MoSmO$_4$Cl (space group C2/m, no. 12), neutral Mo-site vacancy, Mo-rich
functional: r2SCAN
defect formation energy: 11.73 eV

L21 GaMnIr$_2$(111) slab, a half-occupied layer of Ga termination above Ir
functional: r2SCAN
μ$_{loc}$ (topmost Mn atoms): 3.62 Bohr magnetons